[r2SCAN] KMoNaO6V [P4/nmm, No. 129]: bulk modulus = 116 GPa
[r2SCAN] (10-1) ordered Cd0.5Zn0.5Sb surface [P2_1/m, No. 11]: surface energy = 0.32 J/m²
[r²SCAN+rVV10] C2Mn6N [I4_1/amd, No. 141]: spin polarisation of a current along its best direction = 21 %
[r2SCAN] FeGa2Sn [Pccn, No. 56]: largest atomic moment = 1.20 μB, magnetisation = 0.00 T, lead of parallel spins over the best other order = -81 meV per magnetic atom
[r²SCAN+rVV10] H2O14PdS4 [P2_1/c, No. 14]: net moment per magnetic atom with spins free to turn = 2.00 μB
[PBEsol+DMFT at 600 K with a fixed double counting, paramagnetic] CoNiPt2 [P4/mmm, No. 123], double counting: fixed, kelvin: 600: paramagnet's gap by DMFT = 0.0 eV, mass enhancement by DMFT = 2.40, electronic heat capacity coefficient γ by DMFT, per formula unit = 52.2 mJ/(mol K²), paramagnet's largest lasting local moment along one axis by DMFT = 1.30 μB, largest instantaneous local moment along one axis by DMFT = 1.81 μB
[r2SCAN] BaHoLi3O4 [P-42m, No. 111] (remark: 4f moments left out): net moment = 0.00 μB per atom
[r²SCAN+U] Cu5F21Li3Na3 [P321, No. 150]: bulk modulus = 59 GPa
[DD-r²SCANH with spin-orbit coupling] Na4SnTe4 [P-42_1c, No. 114]: computed band gap = 2.02 eV
[r2SCAN] (0001) Co3Th surface [R-3m, No. 166]: surface energy = 1.25 J/m²
[r²SCAN+rVV10] Cu3O5Sn [P1, No. 1]: density = 6.45 g/cm³, energy above competing phases = 170 meV/atom, cohesive energy = 4.36 eV/atom
[r2SCAN] (100) Cl12I6K4Pt5 surface [P-1, No. 2] (remark: perhaps lowered by a distortion): surface energy = 0.11 J/m²
[r2SCAN] B3Ta5 [Cmcm, No. 63]: density = 14.98 g/cm³, energy above competing phases = 21 meV/atom, cohesive energy = 7.97 eV/atom
[r2SCAN] (310) As12CaFe4 skutterudite surface: surface energy = 1.05 J/m²
[r2SCAN] NbPt3Si [P4/nmm, No. 129]: net moment = 0.00 μB per atom
[r²SCAN+rVV10] Cu3S8Sn [R-3, No. 148]: shear modulus = 35 GPa, Young's modulus = 91 GPa